ordered W0.5Mo0.5O3 [#35], +1.5% uniaxial strain along [001]
functional: PET-OMAD-S (machine-learned potential)
volume: 14.0 Å³/atom

cesium calcium bromide (CsCaBr3) [#194]
functional: PET-OMat-S (machine-learned potential)
volume: 40.1 Å³/atom